First-principles data

BaNi5Ga3 (space group Cmcm) by r²SCAN -> volume-normalised absorption cross-section of a small spherical particle in water over 400–700 nm 22 μm²/μm³, volume-normalised absorption cross-section of a small spherical particle in water over 700–1350 nm 4.9 μm²/μm³
Ca4Ag2In (space group P6_3/mmc, #194) by r²SCAN -> volume-normalised absorption cross-section of a small spherical particle in water over 400–700 nm 39 μm²/μm³, volume-normalised absorption cross-section of a small spherical particle in water over 700–1350 nm 5.1 μm²/μm³
Cu5P (space group Cmmm, #65) by r²SCAN -> volume-normalised absorption cross-section of a small spherical particle in water over 400–700 nm 21 μm²/μm³, volume-normalised absorption cross-section of a small spherical particle in water over 700–1350 nm 5.0 μm²/μm³
PrPd2As2 (space group I4/mmm, #139) by r²SCAN -> volume-normalised absorption cross-section of a small spherical particle in water over 400–700 nm 19 μm²/μm³, volume-normalised absorption cross-section of a small spherical particle in water over 700–1350 nm 6.2 μm²/μm³
Sc3Mg13 (space group Amm2, #38) by r²SCAN -> volume-normalised absorption cross-section of a small spherical particle in water over 400–700 nm 18 μm²/μm³, volume-normalised absorption cross-section of a small spherical particle in water over 700–1350 nm 3.6 μm²/μm³
MnRuRhSi (space group F-43m) by r²SCAN -> volume-normalised absorption cross-section of a small spherical particle in water over 400–700 nm 11 μm²/μm³, volume-normalised absorption cross-section of a small spherical particle in water over 700–1350 nm 4.2 μm²/μm³
Ti3Ir2Cu (space group Cmmm, #65) by r²SCAN -> volume-normalised absorption cross-section of a small spherical particle in water over 400–700 nm 12 μm²/μm³, volume-normalised absorption cross-section of a small spherical particle in water over 700–1350 nm 4.0 μm²/μm³
HfZr3Au2 (space group P4mm) by r²SCAN -> volume-normalised absorption cross-section of a small spherical particle in water over 400–700 nm 13 μm²/μm³, volume-normalised absorption cross-section of a small spherical particle in water over 700–1350 nm 4.6 μm²/μm³